Calculations on tetragonal Sr₂Cd₃ZnGa₄ in P4̄m2, #115 with HSE06 (remark: doubtful) yield a density of states within about 0.2 eV of the Fermi energy of 0.305 states/eV per atom.
Calculations on Sr3TiSiO7 in I4mm with r2SCAN+rVV10 yield an average volume per atom of 12.0 A^3/atom.